First-principles data

| Compound | Symmetry | Case | Theory | Remark | Result |
|---|---|---|---|---|---|
| amorphous ternary oxide containing indium and zinc in a mole ratio of 5 to 1 | - | 14 O atoms (those within 4 Å of the defect) at an O vacancy holding one H (charge +1; as H on metal; the missing O was bonded to 4 In; nearest metals In at 2.0 Å, In at 2.3 Å, In at 2.5 Å, In at 2.9 Å and Zn at 3.4 Å) | DFT (r2SCAN) | not checked against measurements; a learned potential made the glass; without the cell's charged background, about 0.2 eV higher per unit of positive charge | mean O 1s binding energy shift in the initial-state approximation, relative to the same atoms without the defect 0.09 eV |
| O-doped GaP (F-43m, 6.25% of P sites substituted, 1.5×10²¹ cm⁻³) | - | without spin-orbit coupling, periodic arrangement of neutral dopant atoms, undoped bulk r2SCAN cell dimensions | TASK on r2SCAN geometries | not checked against measurements | computed ⟨E⟩ − E_v of the minority-spin impurity band in the bandgap 1.99 eV; computed lower edge of the spin-down (minority) in-gap impurity band relative to E_V 1.48 eV; computed minority-spin in-gap impurity band maximum above the valence band edge 2.17 eV; minority-spin in-gap impurity band filling 9 %; projection of the spin-down (minority) in-gap impurity band onto the O atom 8 %; contribution from the neighbours of O to the impurity band in the band gap (minority spin) 38 % |
| anatase TiO₂ | - | N–N defect pair (N_O–N_O), charge +1, spin 1/2, about Cs symmetry, nucleus: O with 3 Ti at 1.92 to 1.99 Å, 2.9 Å from the atom with the most spin, mean of 2 alike | r2SCAN on HSE06 geometries | this charge is never the stable one; in a test radical the isotropic part was over 25% off the all-electron value | ¹⁷O hyperfine coupling (A_xx + A_yy + A_zz)/3 -4.22 MHz; ¹⁷O dipolar hyperfine coupling T (A∥ = a_iso + 2T) -2.58 MHz |
| fcc Cu bicrystal with substitutional Ta at its Σ5 (210)[001] symmetric tilt boundary | - | GB area per Ta atom 0.14 nm², pulled perpendicular to the GB at 0 K with Poisson contraction suppressed, GBs spaced 12 Å apart in a 30-site bicrystal of minimum transverse size 3.6 Å, strain referred to the length L_0 of the pure bicrystal | DFT (r2SCAN) | - | most-elongated Cu-Cu bond distance at a strain of 0% 2.53 angstrom; largest interstitial hole radius at 0% strain, measured to the nearest atom centre 2.1 angstrom |
| Ru atom inserted into amorphous MgAl₂O₄ | - | defect charge +1, ensemble average over cells | DFT (r2SCAN) | a learned potential made the glass | Ru Bader charge, initial configuration of migration 0.59 e; initial-state total magnetic moment for migration 3 μ_B; d_NN(Ru) in the initial state of migration 2.21 angstrom; strain energy of the glass in the initial state of migration 0.64 eV |
| Cu diffusion along the Al(111)/Ti-terminated TiN(111) coincidence interface | - | 13:12 heterointerface supercell, azimuthal angle 16.1°, misfit strain of -1.7% and -1.7% accommodated in TiN | DFT-PBEsol | the same calculation in r2SCAN missed its lab check; an idealized interface | total activation energy for diffusion along [-101] 1.11 eV; total activation energy for diffusion along [1-21] 1.11 eV; change in diffusion activation energy from bulk to boundary (direction of lowest activation energy) -0.23 eV; E_a,gb(min) − E_a,bulk + ΔE_seg -0.39 eV |
| o-Hf₀.₅Zr₀.₅O₂(100) on a-Al₂O₃ | - | Hf atom (bonded to 6 O at 2.08 to 2.34 Å; 2.1 Å from the defect's centre; 1.1 Å into the orthorhombic Hf0.5Zr0.5O2 from the interface) at an O vacancy (charge -1; spin moment 1 μB; at the interface) in a stack | PBEsol ΔSCF on HSE06 geometries | atoms' shifts narrowly missed their lab check; one small model of the interface; the alloy is an ordered stand-in; the mean of any spin-split line; includes a move of the unpaired electrons, which photoemission may not show; the frozen core made Hf's shifts 21% too large in test molecules | ΔE_B(Hf 4f) relative to the mean defect-free o-Hf₀.₅Zr₀.₅O₂ line -0.99 eV |
| W(110) with one threefold-site O atom per two top-layer W atoms (2×1 periodicity) | - | surface W atom (bonded to O and 10 W, and to N of the adsorbate; 1.1 Å below the adsorbate-free surface's top heavy atom) beside the adsorbed product of the step NH3 → NH2* + H* (NH3 dissociates at a bond to H), θ = 0.88 nm⁻² | r2SCAN on r2SCAN+rVV10 geometries | the product may have lower forms | ground-state partial charge on W from Bader analysis 0.73 e; final-state Bader charge of W, including the core-hole charge 0.19 e |
| amorphous ternary oxide containing indium and gallium in a mole ratio of 1 to 2 | - | In atom (bonded to 6 O; to 7 O without the defect; 2.45 Å from the defect) at an O vacancy (charge +2; the missing O was bonded to 2 In and 2 Ga; nearest metals In at 2.0 Å, Ga at 2.3 Å, Ga at 2.4 Å, In at 2.5 Å and In at 3.5 Å) | DFT (r2SCAN) | such values missed their lab check, which had only other elements; a learned potential made the glass | C_Q(¹¹⁵In) -150 MHz; electric-field-gradient (EFG) asymmetry η 0.74 |
| amorphous SiO2 with 4.1 OH per nm² | - | band of the bend of OH bonded to Si (mixed with the Si-O stretch of OH bonded to Si; the 2nd highest in wavenumber of 3 such; 2 modes per cell), 1.5 nm² cell | DFT-PBEsol | not checked against measurements; one small patch, and a learned potential made the glass | IR intensity per cell with the field normal to the surface 200 km/mol |
| beta-Ga₂O₃ | C2/m | N–vacancy defect pair (N_O–V_Ga), with the Ga site 4-coordinated by O (⟨d⟩ = 1.84 Å) and the O site 3-coordinated by Ga (⟨d⟩ = 1.87 Å), net spin moment 0 μ_B at q = +2, 1 μ_B at q = +1 | hybrid DFT (HSE06) | one charge is never the lowest (negative U); the same atoms are lower as another defect; it has rearranged away from the named sites | E(2+/+) - E_VBM 2.63 eV; E_CBM - E(2+/+) 1.58 eV |
| protonolysis reaction Ir(CH₃O)₂F₄(g) + CH₃OH(g) → Ir(CH₃O)₃F₃(g) + HF(g) | - | - | ωB97M-V//ωB97X-D3(BJ) | this method missed its lab check on activation energies; strong spin-orbit coupling is left out | enthalpic barrier on the quartet potential energy surface at 298 K with respect to infinitely separated reactants 106.0 kJ mol⁻¹ |
| corundum (Al₂O₃) | - | Ge–Zn defect pair (Ge_Al–Zn_Al), charge +1, spin 1/2, about C1 symmetry, nucleus: O with 4 Al at 1.86 to 1.98 Å, 4.62 Å from the atom with the most spin | r2SCAN on HSE06 geometries | in a test radical the isotropic part was over 25% off the all-electron value | ¹⁷O hyperfine coupling (A_xx + A_yy + A_zz)/3 -5.24 MHz; ¹⁷O dipolar hyperfine coupling T (A∥ = a_iso + 2T) -5.97 MHz |
| gas-phase abstraction Rh(C2H4)2(acac) + F → Rh(CH3C(O)CHC(CH2)O)(C2H4)2 + HF | - | acac: acetylacetonate | ωB97X-D3(BJ) | - | change in entropy from reactants to products at 298 K and 1 bar 17.4 J/(mol K); zero-point energy correction to the reaction enthalpy -10.4 kJ mol⁻¹ |
| gaseous Mg(CF3)Cl | - | name: chloro(trifluoromethyl)magnesium | binary-encounter-Bethe (BEB) theory on G0W0 levels//ωB97X-D3(BJ) | not checked against measurements | ionization rate constant K_iz for Maxwellian electrons at T_e = 2 eV 1.4e-16 m³/s; ionization rate constant K_iz for Maxwellian electrons at T_e = 3 eV 1.4e-15 m³/s; ionization rate constant K_iz for Maxwellian electrons at T_e = 5 eV 1.1e-14 m³/s; ionization rate constant K_iz for Maxwellian electrons at T_e = 10 eV 6.5e-14 m³/s |
| antipolar HfO₂ (orthorhombic, Pbca, No. 61) with site occupancies of 3.12% La (cation) and 1.56% H (anion) | - | unstressed, disorder represented by a single Hf₃₁LaO₆₃H quasirandom cell | HSE06 on r2SCAN+rVV10 geometries | not checked against measurements | computed energy band gap (counting any defect levels) 5.8 eV |
| amorphous GeS2 | - | reaction S-S + HCl → S-Cl + H-S of one molecule with one S-S bond, at one 2.05 Å bond picked for a low transition state, with the attacked S bonded to 1 S and 1 Ge, and the leaving S to 1 S and 1 Ge at an angle of 100° to the bond, at the transition state | r2SCAN+rVV10 | a learned potential made the glass; the highest of 2 saddles; the attacked bond doesn't fully break | interatomic distance between the attacked and leaving sulfur atoms 2.12 angstrom; S···Cl separation of the attacked centre and the guest molecule's Cl 2.69 angstrom; distance between the Cl of the molecule and the transferred H 4.55 angstrom; distance between the leaving-group sulfur and the transferring hydrogen 1.37 angstrom |
| zinc-blende SiC | - | Mg incorporated on the Si sublattice (Mg_Si), 3C polytype, charge 0, spin 1, about C3v symmetry, nucleus: C with 3 Si at 1.84 to 1.86 Å and 1 Mg at 2.14 Å, with the most spin, mean of 3 alike | r2SCAN on HSE06 geometries | in a test radical the isotropic part was over 25% off the all-electron value | ¹³C isotropic hyperfine parameter a_iso 30.0 MHz; ¹³C anisotropic hyperfine parameter b (A∥ = a + 2b) 19.2 MHz |
| amorphous Si3N4 with 4.3 F and 4.3 NH per nm² | - | etch step (*N)3SiF + H(g) → (*N)2SiF• + *NH (H• breaking the Si-N back bond, from the N side), at a site with one Si that starts bonded to F at 1.58, N at 1.73, N at 1.77 and N at 1.80 Å, whose 1.73 Å bond breaks, 1.16 nm² cell | HSE06-D3(BJ)//r2SCAN+rVV10 | one patch of a glass that a learned potential made; one site of one small amorphous model; the surface is metastable, as it has a lower form | computed initial thin-slab band gap including surface states 4.96 eV; highest occupied level of the slab relative to the vacuum level before reaction -6.93 eV; vacuum-referenced lowest unoccupied eigenvalue of the slab prior to the step -1.96 eV |
| Mo₃Si | Pm-3n | P at an interstitial site (Pᵢ), P2 partial pressure of 1 bar, provided no compound precipitates | PBEsol on rescaled r2SCAN geometries | not checked against measurements | log₁₀ c_eq (dissolved P atoms per host atom, T = 100 °C) -59.9; log₁₀ c_eq (dissolved P atoms per host atom, T = 400 °C) -35.0; log₁₀ c_eq (dissolved P atoms per host atom, T = 800 °C) -23.4 |
| AlHCp adsorbed on Al/Cu-terminated θ-CuAl2(101) | - | - | r2SCAN+rVV10//rev-vdW-DF2 | the same calculation in rev-vdW-DF2 missed its lab check; some starts fell apart, so it may be short-lived | formation energy with Al(s), CH₄(g) and H₂(g) as reference states 5.62 eV |
| hydroxyl-covered m-HfO₂(-111) with terminal OH at 2.3/nm², bridging OH at 2.3/nm² and H₂O at 2.3/nm² | - | N atom (in C6H18N3Zr; bonded to 2 C and Zr, and to Hf of the surface) of the adsorbed product of the step O-H* + Zr(NMe2)4 → O-Zr(NMe2)3* + HNMe2, θ = 0.76 nm⁻² | PBEsol ΔSCF on r2SCAN+rVV10 geometries | its lab check passed, but had no case like this; the product may have lower forms | N 1s BE (vs. E_vac of the adsorbate-free surface, one-point calibration to experiment) 403.22 eV |
| clean GaAs (110) facet | - | reaction PH3(g) → PH2* + H* (dissociative adsorption; PH2 goes to the Ga atom and H to the As atom) at two top atoms that face each other across a trough (bare Ga and bare As), in-plane supercell area 1.35 nm² | r2SCAN+rVV10 | - | Bader charge of the reacting Ga atom at the transition state 0.75 e; Bader charge of the reacting As atom at the transition state -0.55 e; Bader charge of the reacting P atom at the transition state 0.77 e; Bader charge of the reacting H atom at the transition state 0.02 e |
| HfSiO4 | I41/amd | Y on Hf's site next to interstitial H, charge -1, spin 1/2, about C1 symmetry, nucleus: Si with 4 O at 1.62 to 1.65 Å, 1.87 Å from the atom with the most spin | PBEsol on HSE06 geometries | this charge is never the stable one | integrated spin magnetization in the atom's Voronoi volume 0.006 electrons |